Al<sub>2</sub>GaAs<sub>2</sub>P [Cm] (+1.2% strain applied along the [100] axis) was studied in GFN1-xTB (tight binding), where its E<sub>strained</sub> − E<sub>unstrained</sub> equals 1.005 meV atom⁻¹ and its axial stress under uniaxial loading (tensile positive) equals 1.212 GPa.
Rh<sub>6</sub>ScC<sub>2</sub>Se<sub>2</sub> [Pm] (+2% (010) biaxial strain) was studied in PET-MAD-S 1.6 (machine-learned potential), where its E<sub>strained</sub> − E<sub>unstrained</sub> equals 4.926 meV atom⁻¹ and its mean biaxial stress (tension positive) equals 2.672 GPa.
SnSSe [P2/m] (+3% strain applied along the [001] axis) was studied in r²SCAN+D3(BJ)-ATM, where its E<sub>strained</sub> − E<sub>unstrained</sub> equals 7.254 meV atom⁻¹ and its axial stress under uniaxial loading (tensile positive) equals 3.064 GPa.
NiPt<sub>3</sub>Si<sub>4</sub> [Cmc2<sub>1</sub>] (ε<sub>biax</sub> = -3% in the (001) plane, all other strains zero) was studied in DFT-PBEsol (remark: doubtful), where its E<sub>strained</sub> − E<sub>unstrained</sub> equals 38.97 meV atom⁻¹.
A 2D sheet of carbon (C) (uniaxial strain ε<sub>yy</sub> = +2.25%, y in-plane and ⊥ shortest lattice vector) was studied in DFT-PBEsol, where its E<sub>strained</sub> − E<sub>unstrained</sub> equals 13.34 meV atom⁻¹ and its 2D uniaxial stress σ (positive in tension) equals 7.433 N/m.
WTa<sub>2</sub>Hf<sub>3</sub>N<sub>6</sub> [P-6] (ε = +3.6% along [1-100], all other strain components zero) was studied in MACE-MPA-0 (machine-learned potential), where its E<sub>strained</sub> − E<sub>unstrained</sub> equals 14.64 meV atom⁻¹ and its axial stress under uniaxial loading (tensile positive) equals 10.67 GPa.
Mo<sub>3</sub>WS<sub>6</sub>Te<sub>2</sub> [Imm2] (+1.5% (010) biaxial strain) was studied in rev-vdW-DF2, where its E<sub>strained</sub> − E<sub>unstrained</sub> equals 6.007 meV atom⁻¹ and its mean biaxial stress (tension positive) equals 3.281 GPa.
ordered AlAs<sub>0.5</sub>Sb<sub>0.5</sub> [R3m] (-0.5% (0001) biaxial strain) was studied in PET-OMat-S+D3(BJ) (machine-learned potential), where its E<sub>strained</sub> − E<sub>unstrained</sub> equals 0.502 meV atom⁻¹ and its mean biaxial stress (tension positive) equals -0.629 GPa.
Within MEAM (force field), rock-salt titanium nitride (+2% strain applied along the [001] axis) is found to have an E<sub>strained</sub> − E<sub>unstrained</sub> of 6.788 meV atom⁻¹ and an axial stress under uniaxial loading (tensile positive) of 11.10 GPa.
Within DFT (LDA), Ga4TeSeS2 [P3m1] (biaxial ε∥ = -1%, (0001) plane) is found to have an E<sub>strained</sub> − E<sub>unstrained</sub> of 1.763 meV atom⁻¹ and a mean biaxial stress (tension positive) of -1.223 GPa.
hexagonal mercuric oxide (+1.5% strain applied along the [1-100] axis) was studied in PBE+D3, where its E<sub>strained</sub> − E<sub>unstrained</sub> equals 0.725 meV atom⁻¹ and its axial stress under uniaxial loading (tensile positive) equals 0.944 GPa.
InSbSe2Te [R3m] (+2% biaxial strain in the (0001) plane) was studied in PBE+D3(BJ), where its E<sub>strained</sub> − E<sub>unstrained</sub> equals 5.276 meV atom⁻¹ and its mean biaxial stress (tension positive) equals 1.502 GPa.
Within MACE-MPA-0 (machine-learned potential), NbTi<sub>3</sub>B<sub>4</sub> [Pm] (-3.6% (010) biaxial strain) is found to have an E<sub>strained</sub> − E<sub>unstrained</sub> of 43.84 meV atom⁻¹ and a mean biaxial stress (tension positive) of -19.16 GPa.
Within DFT (LDA), Ga2TeSe [R3m] (-2.25% biaxial strain in the (0001) plane) is found to have an E<sub>strained</sub> − E<sub>unstrained</sub> of 9.154 meV atom⁻¹ and a mean biaxial stress (tension positive) of -2.498 GPa.
Cu2GaAlO4 [P-3m1] (+1% uniaxial strain along [11-20]) was studied in DFT-PBEsol, where its E<sub>strained</sub> − E<sub>unstrained</sub> equals 0.674 meV atom⁻¹ and its axial stress under uniaxial loading (tensile positive) equals 2.264 GPa.
cubic cesium antimonide (-3% strain applied along the [110] axis) was studied in DFT-PBE, where its E<sub>strained</sub> − E<sub>unstrained</sub> equals 1.458 meV atom⁻¹ and its axial stress under uniaxial loading (tensile positive) equals -0.293 GPa.
Cu<sub>9</sub>NiPt<sub>2</sub> [P4/mmm] (+1.2% shear deformation between [001] and [100]) was studied in EAM (force field), where its E<sub>strained</sub> − E<sub>unstrained</sub> equals 0.462 meV atom⁻¹ and its shear stress τ equals 1.056 GPa.
Within MACE-MPA-0 (machine-learned potential), ordered NbAs<sub>0.5</sub>P<sub>0.5</sub> [Imm2] (-0.8% (001) biaxial strain) is found to have an E<sub>strained</sub> − E<sub>unstrained</sub> of 2.403 meV atom⁻¹ and a mean biaxial stress (tension positive) of -2.957 GPa.
Cu3Ge [P-6m2] (+0.75% biaxial strain in the (0001) plane) was studied in DFT-PBEsol (remark: doubtful), where its E<sub>strained</sub> − E<sub>unstrained</sub> equals 0.972 meV atom⁻¹.
Sb2S3 [C2/m] (-1.5% biaxial strain in the (001) plane) was studied in PBE+D3(BJ), where its E<sub>strained</sub> − E<sub>unstrained</sub> equals 2.500 meV atom⁻¹ and its mean biaxial stress (tension positive) equals -1.130 GPa.
ordered In<sub>0.5</sub>Ga<sub>1.5</sub>O<sub>3</sub> [Cm] (+0.8% strain applied along the [001] axis) was studied in PET-OMat-S (machine-learned potential), where its E<sub>strained</sub> − E<sub>unstrained</sub> equals 0.529 meV atom⁻¹ and its axial stress under uniaxial loading (tensile positive) equals 1.682 GPa.
cubic boron nitride (-2.4% strain applied along the [110] axis) was studied in non-SCC DFTB (tight binding), where its E<sub>strained</sub> − E<sub>unstrained</sub> equals 8.195 meV atom⁻¹ and its axial stress under uniaxial loading (tensile positive) equals -17.89 GPa.
Within DFT-PBE, In3GaAlSb5 [Cm] (ε_[100] = +0.5%, uniaxial) is found to have an E<sub>strained</sub> − E<sub>unstrained</sub> of 0.171 meV atom⁻¹ and an axial stress under uniaxial loading (tensile positive) of 0.341 GPa.
Within DFT-PBE, Y2OTe2 [P-6m2] (+2% uniaxial strain along [0001], other dimensions held) is found to have an E<sub>strained</sub> − E<sub>unstrained</sub> of 5.429 meV atom⁻¹ and an axial stress under uniaxial loading (tensile positive) of 2.998 GPa.
tin monoxide (SnO) [Pmn2<sub>1</sub>] (+0.5% (010) biaxial strain) was studied in PBE+D3(BJ)+SOC (remark: doubtful: it relaxed to a cell whose proportions differ from the given one's by over 8%), where its E<sub>strained</sub> − E<sub>unstrained</sub> equals 0.222 meV atom⁻¹ and its mean biaxial stress (tension positive) equals 0.339 GPa.
PdNi3Ge2Si2 [Pm] (-2% biaxial strain in the (001) plane) was studied in PET-MAD-S 1.6 (machine-learned potential), where its E<sub>strained</sub> − E<sub>unstrained</sub> equals 7.647 meV atom⁻¹ and its mean biaxial stress (tension positive) equals -4.582 GPa.
Within rVV10, PtSn<sub>2</sub>S<sub>3</sub>Se<sub>3</sub> [Cm] (+1.6% (001) biaxial strain) is found to have an E<sub>strained</sub> − E<sub>unstrained</sub> of 4.480 meV atom⁻¹ and a mean biaxial stress (tension positive) of 1.853 GPa.
Within AM05, a sheet of GaSe (+2.4% biaxial strain in its plane) is found to have an E<sub>strained</sub> − E<sub>unstrained</sub> of 9.343 meV atom⁻¹ and an average in-plane stress (tensile positive) of 1.889 N/m.
TaNb5N6 [Cm] (-1.5% biaxial strain in the (001) plane) was studied in PET-OMAD-S (machine-learned potential), where its E<sub>strained</sub> − E<sub>unstrained</sub> equals 8.781 meV atom⁻¹ and its mean biaxial stress (tension positive) equals -9.175 GPa.
Mg2ZnO3 [P-6m2] (-1% biaxial strain in the (0001) plane) was studied in PET-OMAD-S (machine-learned potential), where its E<sub>strained</sub> − E<sub>unstrained</sub> equals 1.824 meV atom⁻¹ and its mean biaxial stress (tension positive) equals -2.651 GPa.
Within Stillinger-Weber (force field), Cd<sub>3</sub>HgS<sub>2</sub>Se<sub>2</sub> [P3m1] (+3% (0001) biaxial strain) is found to have an E<sub>strained</sub> − E<sub>unstrained</sub> of 16.93 meV atom⁻¹ and a mean biaxial stress (tension positive) of 3.318 GPa.
Within MACE-MPA-0 (machine-learned potential), In<sub>2</sub>Ga<sub>2</sub>SbBi<sub>3</sub> [Pm] (-2.4% (001) biaxial strain) is found to have an E<sub>strained</sub> − E<sub>unstrained</sub> of 2.730 meV atom⁻¹ and a mean biaxial stress (tension positive) of -0.575 GPa.